First-principles data

NiAs-type TiS, under biaxial strain of -2.4% in the (101̄0) plane, other dimensions fixed / r2SCAN meta-GGA / ⟨vF⟩ 2.901 10⁵ m/s / strain energy per atom 20.05 meV/atom / average in-plane stress (σxx + σyy)/2 (tensile > 0) -9.672 GPa
cubic Pd₃In (Pm3̄m), under biaxial strain of +1.5% in the (111) plane, other dimensions fixed / HSE06 hybrid DFT / ⟨vF⟩ 5.250 10⁵ m/s / strain energy per atom 7.348 meV/atom / average in-plane stress (σxx + σyy)/2 (tensile > 0) 4.655 GPa
tetragonal RuPt₃ (P4/mmm) / DFT-LDA (remark: doubtful) / ⟨vF⟩ 3.536 10⁵ m/s
Ag2In (C2/m), on the lattice of Mg2In / optPBE-vdW (remark: doubtful) / ⟨vF⟩ 10.67 10⁵ m/s
tetragonal MgLuY (I4mm) / DFT (PBEsol) / ⟨vF⟩ 2.096 10⁵ m/s / isotropically averaged Drude plasma energy 3.125 eV / Drude plasma frequency for light polarized in the basal plane 3.497 eV / Drude ħω_p (c-axis component) 2.200 eV / ρ0λ averaged over transport directions 12.60 10⁻¹⁶ Ω m² / ρλ figure of merit for basal-plane transport 10.06 10⁻¹⁶ Ω m²
tetragonal NiAg₂In (I4/mmm) / optB86b-vdW (remark: doubtful) / ⟨vF⟩ 8.217 10⁵ m/s
rhombohedral MoGeO₂ (R3̄m), -1% [112̄0] uniaxial strain / rMS-RPBEl / ⟨vF⟩ 6.307 10⁵ m/s
hexagonal LaIrZn (P6̄m2) / DFT (PBEsol) (remark: doubtful) / ⟨vF⟩ 3.687 10⁵ m/s